A neutral Te vacancy in Hf3S5Te [P31m] (54-atom cell, from the pure elements) was studied in r²SCAN+D3(BJ) (remark: doubtful), where its ΔEf equals 2.96 eV.
A neutral cobalt monovacancy (next to 8 Co, 2 Fe and 2 Mn) in NiCo8Fe2Mn [Cmm2, No. 35] (36-atom supercell, elemental reference states) was studied in MACE-MPA-0 (machine-learned potential), where its ΔEf equals 1.75 eV.
Within PET-OMat-S (machine-learned potential), a neutral carbon monovacancy (site 2 of 6) in VTa3Hf2C6 [P3m1, No. 156] (48-atom supercell, elemental reference states) is found to have a ΔEf of 0.95 eV.
A neutral boron monovacancy in Ru2SrBGe2 [P4/mmm, No. 123] (24-atom supercell, elemental reference states) was studied in DFT (r2SCAN), where its ΔEf equals -0.86 eV.
A neutral Ag vacancy (next to 6 Ag and 6 Cu) in Ag7Cu2 [R-3] (36-atom cell, Cu-rich) was studied in DFT (r2SCAN), where its ΔEf equals 0.98 eV.
A neutral silicon monovacancy (site 1 of 2) in WNb3Si2C6 [P3m1, No. 156] (36-atom supercell, elemental reference states) was studied in hybrid DFT (HSE06) (remark: doubtful: it includes the strain energy of another functional's geometry), where its ΔEf equals 4.05 eV.
A neutral P interstitial in InGa4P2Sb3 [R3m] (30-atom cell, from the pure elements) was studied in MS0 (remark: doubtful: it includes the strain energy of another functional's geometry), where its ΔEf equals 2.99 eV.
A neutral sulfur-on-platinum antisite (site 2 of 2) in Pt2SnHfS8 [P1, No. 1] (24-atom supercell, elemental reference states) was studied in MACE-MPA-0 (machine-learned potential) (remark: doubtful: it includes the strain energy of another functional's geometry), where its ΔEf equals 2.92 eV.
Within PET-OMat-S (machine-learned potential), a neutral gold-on-indium antisite (site 1 of 2) in In4AgAu15 [P4/mmm, No. 123] (40-atom supercell, elemental reference states) is found to have a ΔEf of 0.38 eV.
A neutral antimony monovacancy in AlIn3As3Sb [Pmm2, No. 25] (32-atom supercell, elemental reference states) was studied in optB88-vdW (remark: doubtful: it includes the strain energy of another functional's geometry), where its ΔEf equals 2.41 eV.
Within DFT (r2SCAN), a neutral silicon-on-germanium antisite (next to 7 Ge, 2 Si, 2 Ti and 3 W) in TiWSiGe3 [C2, No. 5] (36-atom supercell, elemental reference states) is found to have a ΔEf of -0.40 eV.
Within DFT (r2SCAN), a neutral lead interstitial in SnPbSSe [P2_1/m, No. 11] (32-atom supercell, elemental reference states) (remark: doubtful) is found to have a ΔEf of 2.11 eV.